Formula & Space group & System & Functional & Remark & Result \\
\hline
(100) facet of HfF$_4$ & - & reaction Hf(OH)* + 3 F* → Hf vacancy + HfF3(OH)(g) at a top Hf atom (originally bonded to 6 F), 1.52 nm² cell & ωB97M-V//r2SCAN+rVV10 & not checked against measurements & energy change on desorption of the etch product 3.96 eV \\
Mg_4 cluster on TiN(111) with NH at 100% of the next-layer N sites & - & lowest form found, unreacted with the surface & GGA-PBEsol & the same calculation in r2SCAN+rVV10 missed its lab check; an idealized termination & energy per atom to break the cluster up completely into isolated adatoms on the surface 0.01 eV; energy to remove one atom from the cluster as an isolated adatom -0.29 eV; energy per atom relative to the bulk metal 0.10 eV; binding energy per atom relative to free atoms (positive = bound) 1.62 eV; dissociation energy into adsorbed 2-atom and 2-atom clusters -0.28 eV \\
the reaction HCl* → Cl* + H* on Si-terminated IrSi(011) (axes b < a < c) precovered with 12.7 F per nm² & - & 1.57 nm² cell & r2SCAN+rVV10//rev-vdW-DF2 & the same calculation in rev-vdW-DF2 missed its lab check on clean surfaces' barriers; the layer has a lower arrangement that the search missed; the surface itself rearranges; counts from the reactant's rearranged layer; the search may have missed a lower arrangement of the layer; may include a further rebuilding of the surface; the layer is metastable; only an estimate, as no saddle converged; the top lies below the separated reactants or products & change in apparent activation energy relative to the clean surface, both measured from the gas phase -0.25 eV \\
indium arsenide (InAs) & - & point defect Si$_\text{In}$, charge +1 & HSE06 (partly with r2SCAN force constants) + T-matrix & not checked against measurements; the defect's scattering is probably a little low; a charged defect's resonance can depend on the cell's size & minimum resonant phonon-scattering frequency, sharp or broad, from the phase shifts δ(ω) 2.6 THz \\
hydroxylated HfO$_2$($\bar{1}$11) of the monoclinic phase, with 2.3 terminal and 2.3 bridging OH groups per nm² & - & reaction O-H* + O-GaMe2* → (O)2GaMe* + CH4 (later ligand exchange; following O-H* + GaMe3 → O-GaMe2* + CH4; the grafted Ga is bonded to one O and one OH of the surface), 1.31 nm² cell & HSE06-D3(BJ)//r2SCAN+rVV10 & r2SCAN+rVV10 missed its lab check on barriers & E$_a$ 1.71 eV; reverse activation barrier E$_a$,r with respect to the adsorbed products 1.30 eV \\
zinc-blende GaP & F-43m & interstitial P, net spin 0 μB at charge +1 and 1 μB at charge 0, in a metastable form at charge 0 & r²SCAN & the carrier changes its orbital on the way; from an extrapolated curve; such barriers missed their lab check, and real ones can be far lower & classical electron capture barrier at charge +1 from the configuration coordinate diagram 0.06 eV \\
wurtzite AlN alloyed with Mg and Hf at 16.7% and 16.7% of the cation sites, respectively & - & (0001) film at +3% biaxial strain, one quasi-random Al32Mg8Hf8N48 cell, lowest unconstrained path found for polarization reversal in 48 formula units & HSE06 on r2SCAN+rVV10 geometries & not checked against measurements & polarization switching barrier 46.0 meV per formula unit \\
transition state (TS) of Pt(PF$_3$)$_3$ + N$_2$O → PtO(PF$_3$)$_3$ + N$_2$, a gas-phase oxygen transfer & - & triplet path, step 2 of 2 & ωB97X-D3(BJ) & - & magnitude of the imaginary wavenumber 572 cm-1; Hirshfeld partial charge summed over the first reactant's atoms 0.36 e; excess of spin-up over spin-down electrons on the first reactant's atoms 0.91 \\
ordered Hf$_{0.5}$Zr$_{0.5}$O$_2$ & Pc, monoclinic & point defect Au$_\text{Hf}$, polar orthorhombic phase, Hf and Zr in alternate (001) planes, charge -2, spin 1/2, about C1 symmetry, nucleus: O with 2 Zr at 2.13 to 2.19 Å, 1 Hf at 2.20 Å and 1 Au at 2.22 Å, 2.22 Å from the atom with the most spin & r2SCAN on HSE06 geometries & - & ¹⁷O quadrupole coupling constant -2.17 MHz; spin density integrated over the atom's Voronoi cell 0.094 electrons \\
protonolysis reaction MoBr4 + (CH3)2NNH2 → Mo(CH3N(CH3)NH)Br3 + HBr in the gas phase & - & - & ωB97M-V//ωB97X-D3(BJ) & - & Eckart tunnelling factor κ at 100 °C for the highest TS 1; Eckart tunnelling factor κ at 200 °C for the highest TS 1; Eckart tunnelling factor κ at 300 °C for the highest TS 1; Eckart tunnelling factor κ at 400 °C for the highest TS 1 \\
reaction SiH3N(CH3)2* → N(CH3)2* + SiH3* on Si-terminated C54-TiSi2(111) precovered with 3.9 (Cp) per nm² & - & 1.82 nm² cell & optB88-vdW//rev-vdW-DF2 & the same calculation in rev-vdW-DF2 missed its lab check on clean surfaces' barriers; the layer has a lower arrangement that the search missed; the surface itself rearranges; the layer rearranges into a higher form than its reference, and a lower one may exist; getting through the layer probably has a higher barrier & transition-state energy relative to the gas-phase reactant 0.64 eV \\
reaction ZrCl$_4$(g) + 4 SiH$_2$Cl$_2$(g) → ZrSi$_2$(s) + 2 SiCl$_2$(g) + 8 HCl(g), per ZrCl$_4$ consumed & - & - & r2SCAN+rVV10//rev-vdW-DF2 & this method missed its lab check, putting depositions too far uphill & ΔE$_{elec}$ of reaction 10.22 eV; free energy change of the reaction at 200 °C, 1 bar of each gas 6.95 eV; free energy change of the reaction at 300 °C, 1 bar of each gas 6.31 eV; free energy change of the reaction at 400 °C, 1 bar of each gas 5.68 eV \\
cubic yttria & - & V$_\text{O}$–Al$_\text{Y}$, charge -2, C1 symmetry, local vibrational mode: the 2nd highest of 2, mainly a stretch of O-Al & RPBE at r2SCAN's lattice & its lab check passed, but had no case like this; may lie within the host's longitudinal optical band & ν$_{harm}$ 613 cm-1 \\
intermediate for Si-O bond breaking in wet etching of SiO$_2$ by aqueous OH⁻ (cluster model Si(OH)F$_2$-OSiH$_3$) & - & no further explicit waters, etchant at 1 mol/L, associative path; at this point: adduct & B3LYP-D4/C-PCM & - & Si(central)–O(leaving) bond length 1.674 Å \\
amorphous HfO$_2$ film on amorphous InGaZnO$_4$ & - & added O atom (bonded to 1 O at 1.46 Å, 1 Hf at 2.10 Å and 1 Zn at 2.18 Å; 0.5 Å into the amorphous HfO2 from the interface) at interstitial O (charge 0; 0.5 Å into the amorphous HfO2 from the interface) in a stack & HSE06 ΔSCF & atoms' shifts narrowly missed their lab check; one small model of the interface & O 1s core-level shift with respect to the mean binding energy in the interior of a-HfO$_2$ without the defect 2.33 eV \\
reactant complex of the gas-phase ligand exchange Al(CH3)F2 + Al(CH3)3 → Al(CH3)2F + Al(CH3)2F & - & singlet & ωB97X-D3(BJ) & - & d(Al–F) for the bond broken by the reaction 1.66 Å; MBO(Al–F) for the bond broken during the reaction 1.08; d(Al–C) for the bond broken by the reaction 2.16 Å; MBO(Al–C) for the bond broken during the reaction 0.54; Al–C separation for the bond created by the reaction 2.06 Å; Al-C MBO (bond formed on reaction) 0.67 \\
α-cristobalite SiO$_2$(101) with a single-silanol density of 4.9 nm⁻² & - & band of the Si-O stretch of OH bonded to Si (mixed with the motion of the slab's own bonds; bend of OH bonded to Si; the higher in wavenumber of 2 such; 6 modes per cell) at the reacting site before the step O-MoOCl3* + H2O → O-MoOCl2(OH)* + HCl (earlier: MoOCl4 binds at O-H and loses Cl as HCl), 1.6 nm² cell & r2SCAN+rVV10 & such values missed their lab check in r2SCAN+rVV10 & ω$_{harm}$ (intensity-weighted mean) 973 cm-1; harmonic wavenumber ν̃ of the deuterated analogue (D instead of H) 954 cm-1 \\
H$_3$PO$_4$-mediated Si–Ge bond hydrolysis in Si(OH)$_3$–GeH$_3$ (SiGe cluster model) in water & - & 3 further explicit waters, etchant at 1 mol/L, associative path & LC-ωPBE-D3(BJ)/SMD//B3LYP-D4 & this method missed its lab check & Gibbs energy ΔG of the post-reactive complex relative to the reactants at infinite separation (25 °C) -65.6 kJ mol⁻¹ \\
bare Al(111) & - & surface Al atom (bonded to 5 Al, and to O and N of the adsorbate; 0.4 Å above the adsorbate-free surface's top heavy atom) beside intact adsorbed N2O, coverage 0.91 per nm² & PBEsol ΔSCF on r2SCAN+rVV10 geometries & its lab check passed, but had no case like this; at best metastable, as a reacted form is lower & Al 2p3/2 binding energy (referenced to the Fermi level, calibrated to one measured line) 73.13 eV; Al 2p3/2 CLS relative to the substrate component 0.48 eV \\
germanium (Ge) & - & C$_\text{Ge}$–Bi$_\text{Ge}$, in its lowest form at each charge & DD-r2SCAN & - & E(+/0) - E$_{VBM}$ 0.28 eV; pressure coefficient of the (+1/0) transition level relative to the valence band maximum 13 meV/GPa; pressure derivative of the (+1/0) level depth below the conduction-band minimum 35 meV/GPa \\
initially bare tetragonal SrTiO3(001), TiO2-ended, after replacing 5.0 O per nm² by S & - & 1.21 nm² cell & HSE06//r2SCAN+rVV10 & a rebuilt layer, which a real surface needn't reach & HOMO level of the slab's upper half relative to vacuum -6.94 eV; conduction band minimum of the slab's upper half relative to vacuum -4.22 eV \\
the reaction Al(CH3)3* → Al(CH3)2* + CH3* on Mo(110) precovered with 5.3 I per nm² & - & 1.12 nm² cell & harmonic transition-state theory on RPBE//rev-vdW-DF2 & getting through the layer probably has a higher barrier; DFT didn't follow the whole path; may be too fast, as any rise to the separated fragments isn't counted & log10 of the reactive sticking probability at 300 °C, assuming no blocking by the layer -20.3 \\
reaction Ir(cod)(Cp)* → Ir(Cp)* + cod* on Ir(211) precovered with 7.7 O per nm² & - & 1.82 nm² cell, cod: 1,5-cyclooctadiene & harmonic transition-state theory on optB88-vdW//rev-vdW-DF2 & the same calculation in rev-vdW-DF2 missed its lab check on clean surfaces' barriers; may be too fast, as any rise to the separated fragments isn't counted & log10 of the forward rate constant in s⁻¹ at 200 °C -2.8; log10 of the forward rate constant in s⁻¹ at 300 °C 0.2; log10 of the forward rate constant in s⁻¹ at 400 °C 2.2 \\
atomic I adsorbed on Si-terminated tetragonal MoSi2(112) precovered with 14.5 O per nm² & - & 1.24 nm² cell & r2SCAN+rVV10//rev-vdW-DF2 & the same calculation in rev-vdW-DF2 missed its lab check on clean surfaces; the surface itself rearranges; the layer rearranges into a lower form than its reference; the layer has a lower arrangement that the search missed; may include a further rebuilding of the surface & adsorption energy E$_{ads}$ (negative = bound) -4.03 eV; change in E$_{ads}$ with respect to the pristine surface (positive = less strongly bound) -1.24 eV \\